When hexagonal LaPbPI2 in P-6m2, hexagonal is calculated with r2SCAN+rVV10, the formation energy from the elements is -0.75 eV/atom.
When GeTiO4 in P21 is calculated with SevenNet-0 (machine-learned potential), the formation energy from the elements is -2.36 eV/atom.
When tetragonal PbTi2ZrO6 (lead titanium zirconium oxide) in P4/mmm, tetragonal is calculated with DFT (PBEsol) (remark: doubtful: it includes the strain energy of another functional's geometry), the formation energy from the elements is -2.66 eV/atom.
We ran SevenNet-0 (machine-learned potential) on rhombohedral MgCd2ZnS4 (magnesium cadmium zinc sulfide) in R3m, rhombohedral and found that its formation energy from the elements is -0.86 eV/atom.
We ran DFT (PBEsol) on monoclinic Hf2WMoN4 (hafnium tungsten molybdenum nitride) in C2/m, monoclinic and found that its formation energy from the elements is -1.03 eV/atom.
When Mg2Ni (hexagonal, P6222) is measured, the formation enthalpy is -12.4 kcal/mol (298 K). When tetragonal Mg2Ni intermetallic in I4/mcm, tetragonal is calculated with DFT-LDA, the formation energy from the elements is -0.17 eV/atom.
We ran PBE+D3(BJ) on monoclinic NbMo3S4Se4 in Pm, monoclinic and found that its formation energy from the elements is -0.88 eV/atom.
Experiment gives Cr3Si (Pm-3n) a formation enthalpy of -138 kJ/mol (298 K). We ran BLYP on Cr3Si in Pm-3n and found that its formation energy from the elements is -0.18 eV/atom.
When NbN (phase not stated) is measured, the formation enthalpy is -1.28 eV/atom (298 K). When δ′-niobium nitride in P6_3/mmc, hexagonal is calculated with DFT (PBEsol) (remark: doubtful: it includes the strain energy of another functional's geometry), the formation energy from the elements is -1.57 eV/atom.
We ran PET-MAD-S 1.6 (machine-learned potential) on rhombohedral Hg2BiCl (mercury bismuth chloride) in R3m, rhombohedral and found that its formation energy from the elements is -0.17 eV/atom.
We ran PET-OMAD-S (machine-learned potential) on tetragonal Ba5Ge3H in I4/mcm, tetragonal and found that its formation energy from the elements is -0.53 eV/atom.
In the lab, RuS2 (Pa-3) shows a formation enthalpy of -47 kcal/mol (298 K). When RuS2 in Pnnm is calculated with revPBE, the formation energy from the elements is -0.51 eV/atom.
When CdAs2O6 in P-31m is calculated with DFT-LDA (remark: doubtful: it includes the strain energy of another functional's geometry), the formation energy from the elements is -1.51 eV/atom.
In experiments on InI (Cmcm), the formation enthalpy is -116 kJ/mol, or -0.601 eV/atom (298 K). When cubic InI (indium(I) iodide) in F-43m, cubic is calculated with PET-OMAD-S (machine-learned potential), the formation energy from the elements is -0.34 eV/atom.
We ran r2SCAN+rVV10 on monoclinic HfTi3Si2Ge2 in Pm, monoclinic (remark: doubtful: it includes the strain energy of another functional's geometry) and found that its formation energy from the elements is -0.75 eV/atom.
When trigonal NaLiS2 (sodium lithium sulfide) in P3m1, trigonal is calculated with DFT-LDA (remark: doubtful: it includes the strain energy of another functional's geometry), the formation energy from the elements is -1.02 eV/atom.